DFT results

| Compound | Case | Method | Remark | Result |
|---|---|---|---|---|
| adsorbate-free Pt(111) | one impact of a neutral 14.3 eV Xe atom, incidence angle 45° from the surface normal, impact parameters 1.34 and 1.03 Å to two top-layer Pt atoms, slab at 0 K, depth measured from the topmost host atom, positive inward | r²SCAN molecular dynamics | one trajectory, not a mean | depth of the impinging particle after 1.3 fs of simulation time -4.37 Å; depth of the impinging particle after 16.5 fs of simulation time -3.87 Å; depth of the impinging particle after 30.6 fs of simulation time -3.41 Å; depth of the impinging particle after 44.7 fs of simulation time -2.95 Å; depth of the impinging particle after 59 fs of simulation time -2.49 Å; depth of the impinging particle after 73.6 fs of simulation time -2.05 Å |
| bare monoclinic HfO2(-111) | one impact of a neutral 25 eV Ar atom, incident along the normal, aimed at a point 0.1 Å from the highest Hf atom, on a line that passes 1.69 Å from O at the top and 0.10 Å from Hf 0.9 Å below the top, slab at 0 K, depths below the host's highest atom, negative above it | r²SCAN molecular dynamics | one trajectory, not a mean | depth of the impinging particle after 1.2 fs of simulation time -3.52 Å; depth of the impinging particle after 7.1 fs of simulation time -2.87 Å; depth of the impinging particle after 13 fs of simulation time -2.22 Å; depth of the impinging particle after 19 fs of simulation time -1.57 Å; depth of the impinging particle after 25.2 fs of simulation time -0.93 Å; depth of the impinging particle after 31.1 fs of simulation time -0.60 Å |